A (013) slab of manganese iron boride Mn$_{3}$FeB$_{2}$ (No. 42) was studied in DFT (r2SCAN), where its γ$_{surf}$ equals 2.52 J/m2.